r2SCAN+rVV10 run on initially clean bixbyite In2O3(111) after adsorption of 5.1 HF/nm², in-plane supercell area: 1.78 nm2 (remark: a rebuilt layer, which a real surface needn't reach; from a provisional projection) finished: mean ICOHP per F-In bond, added F with 1 In neighbors = -4.50 eV, mean BO(F–In) by ICOBI, added F bonded to 1 In = 0.44